Calculated properties

| Compound | System | Method | Li–Ge separation averaged over 4 neighbours of the defect's lithium atom (64-site supercell, single-k-point sampling) [Å] | Si–Ge separation averaged over 4 neighbours of the defect's silicon atom (64-site supercell, single-k-point sampling) [Å] |
|---|---|---|---|---|
| alpha-Ge | Li at an interstitial site complexed with a Si substitutional, at the measured lattice, charge +1, C2v symmetry | DFT (PBEsol) | 2.531 | 2.426 |